Compound & Space group & System & Method & Remark & Maximum host-atom displacement [Å] \\
\hline
Mg2Pb & P-3m1 & Mg_i^{×}, 27-atom supercell & r²SCAN & - & 3.389 \\
Ta2N & P-31m & neutral O interstitial, 27-atom cell & GGA-PBE & - & 0.077 \\
Co3NiSi8 & Cmmm & Si_i^{×}, 24-atom supercell & GGA-PBEsol & - & 1.924 \\
cubic perovskite Cl3CsHg & - & Cs_i^{×}, 40-atom supercell & GGA-PBEsol & - & 1.573 \\
Ga2AlN3 & Imm2 & neutral O interstitial, 30-atom cell & GGA-PBEsol & - & 0.609 \\
Ga3N4Ti & Pm-3m & N_i^{×}, 32-atom supercell & GGA-PBE & - & 0.661 \\
AlInMgO4 & R3m & O_i^{×}, 28-atom supercell & GGA-PBEsol & - & 0.821 \\
NbO8Zr3 & Pmm2 & v_O^{×} (site 2 of 6), 24-atom supercell & GGA-PBE & - & 0.118 \\
AsIn2Sb & P3m1 & Cu_i^{×}, 36-atom supercell & r²SCAN & - & 0.067 \\
half-Heusler PdSnZr & - & Pd_i^{×}, 24-atom supercell & r²SCAN & - & 0.068 \\
Cd2AsP3 & C2 & neutral P vacancy (next to 2 P), 24-atom cell & r²SCAN & - & 0.653 \\
Ni2CuInSb & P3m1 & neutral C interstitial, 30-atom cell & GGA-PBEsol & - & 0.918 \\
rhombohedral graphite (C) & - & C_i^{×}, 32-atom supercell & rev-vdW-DF2 & - & 0.770 \\
MoReS2Te2 & Imm2 & Re_i^{×}, 24-atom supercell & r²SCAN & - & 0.751 \\
HfSi6Ta2 & C222 & N_i^{×}, 36-atom supercell & r²SCAN & - & 0.297 \\
CTa & I4/mmm & N_i^{×}, biaxial ε∥ = -2% on (001), 32 atoms/cell & GGA-PBE & - & 0.275 \\
CaCl6Rb2Sn & R3 & v_Cl^{×} (site 1 of 2), 30-atom supercell & GGA-PBE & - & 0.857 \\
HfSi8Ti2Zr & Cm & Hf_i^{×}, 24-atom supercell & r²SCAN & - & 2.217 \\
MoSi6VW & Fmm2 & C_i^{×}, 27-atom supercell & GGA-PBE & - & 0.279 \\
GeSi4C & P3m1 & neutral O interstitial, 24-atom cell & r²SCAN & - & 0.431 \\
tetragonal F2Mg & - & v_Mg^{×}, 24-atom supercell & r²SCAN & doubtful: the cell, or its vacuum, may be too small for this result & 0.249 \\
As3B2Ga & P3m1 & Cu_i^{×}, 24-atom supercell & GGA-PBEsol & - & 0.349 \\
Al2AsP & P3m1 & Li_i^{×}, 36-atom supercell & GGA-PBE & - & 0.119 \\
AuPd & R-3m & O_i^{×}, +1% biaxial strain in the (0001) plane (cubic {111}), 32-atom supercell & GGA-PBEsol & - & 0.279 \\
ThTi2O6 & C2/c & neutral Th interstitial, 36-atom cell & r²SCAN & - & 0.507 \\
NbTe4W & P-6m2 & Li_i^{×}, 24-atom supercell & rev-vdW-DF2 & - & 0.154 \\
Cd2HgS5Zn2 & R3m & O_i^{×}, 30-atom supercell & r²SCAN & doubtful: the cell, or its vacuum, may be too small for this result & 1.022 \\
LiMnO2 & P2/c & Li_i^{×}, 32-atom supercell & GGA-PBE & - & 0.569 \\
O5Ta2 & Cmmm & O_i^{×}, 28-atom supercell & GGA-PBEsol & - & 0.724 \\
HfO8Ti2Zr & I-4m2 & v_O^{×} (site 1 of 2), 36-atom supercell & GGA-PBEsol & - & 0.213 \\
trigonal Te & - & O_i^{×}, 27-atom supercell & GGA-PBEsol & - & 0.415 \\
As3HgZn4 & P4/mmm & Hg_i^{×}, 32-atom supercell & GGA-PBEsol & - & 0.176 \\